compound  system  theory  remark  oxygen-17 quadrupolar coupling C_Q [MHz]  η (EFG)
low-density non-crystalline InGaZnO₄ (mass density 5.24 g/cm³)  O atom (bonded to 1 In and 2 Ga; 3.11 Å from the defect) (the higher in coupling of 2 such) at an O vacancy (charge 0; the missing O was bonded to 2 In and 1 Ga; nearest metals In at 2.4 Å, In at 2.5 Å, Ga at 3.1 Å, Ga at 3.4 Å and In at 3.5 Å)  r²SCAN  such values missed their lab check; a learned potential made the glass  5.53  0.37